{"compound": "α-cristobalite SiO2(101) surface with 4.9 single silanol groups per nm²", "system": "band of the O-H stretch of weakly hydrogen-bonded OH bonded to Si (one mode per cell) at the reacting site after the step O-SiMe3* + SiH2Cl2 → O-SiH2Cl* + SiMe3Cl (earlier: SiMe3(NMe2) binds at O-H and loses NMe2 as HNMe2), lateral cell size 1.6 nm²", "method": "r²SCAN+rVV10", "remark": "such values missed their lab check in r2SCAN+rVV10; the product may have lower forms", "ω_harm [cm^-1]": 3743, "harmonic frequency with H replaced by D [cm^-1]": 2725}
{"compound": "gaseous Ge(NH2)", "system": "name: amidogermanium", "method": "G0W0@ωB97X-D3(BJ)//ωB97X-D3(BJ)", "remark": "not checked against measurements", "binding energy of occupied level 1, counted from the highest, with levels of like energy grouped [eV]": 6.9, "binding energy of occupied level 2, counted from the highest, with levels of like energy grouped [eV]": 10.4, "binding energy of occupied level 3, counted from the highest, with levels of like energy grouped [eV]": 10.7, "binding energy of occupied level 4, counted from the highest, with levels of like energy grouped [eV]": 11.4, "binding energy of occupied level 5, counted from the highest, with levels of like energy grouped [eV]": 16.5, "binding energy of occupied level 6, counted from the highest, with levels of like energy grouped [eV]": 16.8}
{"compound": "Al-doped antipolar orthorhombic Pbca HfO2 with 12.5% Al on the cation sites and 3.12% charge-compensating O vacancies on the O sites", "system": "film constrained in plane to the (001) net of the polar phase, biaxially strained by +2%, own lowest-energy orientation, alloy modeled by one Hf28Al4O62 SQS", "method": "HSE06 on r²SCAN+rVV10 geometries", "remark": "not checked against measurements; a more distorted form of the stress-free polar phase is lower", "offset of the highest occupied level from that of the polar Pca2_1 film, aligned at the anions [eV]": 0.08, "anion-aligned conduction band edge, with the polar Pca21 film's conduction band edge as zero [eV]": 0.06}
{"compound": "reaction Rh(EtCp)(chd)* → Rh(cyclo[C(CHCH3)CHCHCHCH])(chd)* + H* on Rh(111) precovered with 7.6 O per nm²", "system": "1.57 nm² cell, chd: 1,3-cyclohexadiene", "method": "rev-vdW-DF2", "remark": "this method missed its lab check on clean surfaces' barriers; the layer has a lower arrangement that the search missed; the barrier may be too high, as the path starts above the reactants' lowest state; counts from the reactant's rearranged layer; the top may be too high, as its layer is in a higher form than the reactant's; the search may have missed a lower arrangement of the layer; any barrier to entering the layer is left out", "saddle-point energy with respect to the gaseous reactant [eV]": -0.54}